First-principles data

crystal, case, method, remark, In 3d XPS binding energy shift vs. the mean over In atoms in the defect-free film [eV]
amorphous In2O3, "In atom (with a share of the trapped electrons; neighbours O at 2.15, 2.20, 2.20, 2.27 and 2.37 Å; nearest metal In at 2.82 Å; 2.1 Å from the defect) at an O vacancy with one H 2.6 Å away (charge -1; as H on metal; the missing O was bonded to 4 In; the metals nearest to the vacant site are In at 1.8 Å, In at 2.1 Å, In at 2.3 Å, In at 3.0 Å and In at 3.9 Å)", r2SCAN ΔSCF, "not checked against measurements; a learned potential made the glass; it may ionize in a larger cell; metals trap two of the electrons, and in HSE06 such forms are almost never as stable as charge +1; without the cell's charged background, about 0.2 eV higher per unit of positive charge", -0.10
"amorphous multicomponent oxide with In, Ga and Zn cations in a mole ratio of 2:1:3", "In atom (with a share of the trapped electrons; neighbours O at 2.16, 2.17 and 2.19 Å; nearest metal Zn at 2.62 Å; 4.66 Å from the defect) at interstitial H (charge -1; as a hydroxyl; nearest metals Zn at 2.1 Å, Zn at 2.3 Å, Zn at 2.4 Å, In at 2.5 Å and In at 2.7 Å)", r2SCAN ΔSCF, "not checked against measurements; a learned potential made the glass; the structure isn't a minimum in HSE06; metals trap two of the electrons, and in HSE06 such forms are almost never as stable as charge +1; includes a lasting rearrangement of the glass; without the cell's charged background, about 0.2 eV higher per unit of positive charge", -0.21